Al1 As1 In2 Sb2 (P3m1), (112̄0) facet, 4.4-Å-thick slab; HSE; ionization potential: 5.40 eV
hexagonal ZnTe (P6₃mc), (112̄0) facet, 8.5-Å-thick slab; LDA; mean NN distance: 2.554 Å; slab thickness between the outermost nuclei: 6.723 Å; closest atom–atom distance: 2.534 Å
Ir1 O4 Sn1 (I4₁md); GGA-PBEsol (remark: without LO-TO splitting); highest optical phonon frequency at Γ: 762 cm-1
NbMoV8Si6 (I-42m); revTPSS (remark: doubtful: it includes the strain energy of another functional's geometry); mixing energy relative to NbV₄Si₃ and MoV₄Si₃ in the I4/mcm structure: -4.014 meV per atom
HgZnTeSe (P3m1); PET-OMAD-S+D3(BJ) (machine-learned potential); compression modulus: 51 GPa
Hf2TiC3 (I4/mmm); SevenNet-0 (machine-learned potential); V/N: 11.9 A^3/atom
C2 N3 Zr5 (R3̄m); GGA-PBE; near-Fermi-level density of states (DOS, window half-width ≈ 0.4 eV): 0.264 states/eV per atom
α-cristobalite SiO₂, (001) facet, 5.3-Å-thick slab; HSE06@PBE; ionization potential: 9.11 eV; vs measured: SiO2 (amorphous): ionisation energy 9.4 eV
Ga1 In1 N3 Sc1 (Imm2), neutral scandium vacancy, biaxially strained by -2.4% in the (001) plane (tetragonal {001}), cell of 30 atoms; TPSS; total spin magnetic moment of the cell: 3 μ_B; maximum site-projected spin moment: 0.509 μ_B
ordered In₀.₇₅Ga₀.₂₅Se₀.₅S₀.₅ (P3m1), cadmium at the gallium position, -3% biaxial strain in the (0001) plane, 1/4 doping; MACE-MPA-0+D3(BJ) (machine-learned potential); substitution energy E_sub: 1.07 eV
1T-CoTe₂, two-dimensional structure, layer count 1; rev-vdW-DF2; mean NN distance: 2.543 Å; thickness between the outermost atoms: 2.938 Å; a: 3.596 Å
hexagonal MnNiGe (P6₃/mmc), (112̄0) facet, 8.2-Å-thick slab; LDA; vacuum work function: 4.99 eV